Computed values

α-cristobalite SiO2(101) surface with 4.9 single silanol groups/nm², reaction O-H* + POCl3 → O-POCl2* + HCl (first ligand exchange), A_cell = 1.63 nm² by HSE06-D3(BJ)//r2SCAN+rVV10 -> lowest unoccupied level of the slab (after the step, with any gaseous product gone, relative to vacuum) -1.78 eV
(2×1)-reconstructed Si0.5Ge0.5(100) surface with each dimer atom terminated by one hydrogen atom, etch step (*Ge)(*Si)(*SiH)GeF + HF(g) + H2O(g) → (*Ge)(*Si)GeF2 + *SiH2 + H2O(g) (HF breaking the Ge-Si dimer bond, with H2O as the proton's relay), at the Ge initially bonded to F (1.77 Å), Si (2.40 Å), Si (2.46 Å) and Ge (2.44 Å), breaking its 2.46 Å bond, 1.22 nm² cell by HSE06-D3(BJ)//r2SCAN+rVV10 (remark: its k-points omit Γ, so the gap may be too wide; one random arrangement of the alloy) -> lowest unoccupied level of the slab (after the step, with any gaseous product gone, relative to vacuum) -3.52 eV
4H-SiC(11-20) with hydrogen surface termination, reaction Al(CH3)3(g) + H* → Al(CH3)2* + CH4(g) (exchange with a surface group; the two bonds swap partners) at a surface Si atom, A_cell = 1.07 nm² by r2SCAN+rVV10 (remark: its k-points omit Γ, so the gap may be too wide) -> lowest unoccupied level of the slab (after the step, with any gaseous product gone, relative to vacuum) -1.93 eV
hydroxylated monoclinic HfO2(-111), with 2.3 terminal OH and 2.3 bridging OH per nm², reaction O-H* + ZnCl2 → O-ZnCl* + HCl (first ligand exchange), 1.31 nm² cell by HSE06-D3(BJ)//r2SCAN+rVV10 -> lowest unoccupied level of the slab (after the step, with any gaseous product gone, relative to vacuum) -1.93 eV
hydrogen-terminated germanium (111) with one Ge-H bond per top-layer atom, etch step (*Ge)2GeF2 + HF(g) + HF(g) → (*Ge)GeF3 + *GeH + HF(g) (HF breaking the Ge-Ge back bond, with a second HF as the proton's relay; once the site has reacted with 1 HF), A_cell = 1.25 nm² by r2SCAN+rVV10 (remark: its k-points omit Γ, so the gap may be too wide) -> lowest unoccupied level of the slab (after the step, with any gaseous product gone, relative to vacuum) -3.97 eV
otherwise clean GaP(110), reaction C2H5* + H* → C2H6(g) (recombinative desorption) at two bonded surface atoms (Ga-C2H5 and P-H), 1.25 nm² cell by r2SCAN+rVV10 (remark: its k-points omit Γ, so the gap may be too wide) -> lowest unoccupied level of the slab (after the step, with any gaseous product gone, relative to vacuum) -3.92 eV
otherwise adsorbate-free AlN(10-10), reaction NH3(g) + Cl* → NH2* + HCl(g) (exchange with a surface group; the molecule's H atom bonds to the surface group's Cl atom, and the rest of the molecule stays on the surface) at a surface Al atom, H on an adjacent N atom, 1.23 nm² surface cell by HSE06-D3(BJ)//r2SCAN+rVV10 (remark: its k-points omit Γ, so the gap may be too wide) -> lowest unoccupied level of the slab (after the step, with any gaseous product gone, relative to vacuum) -2.19 eV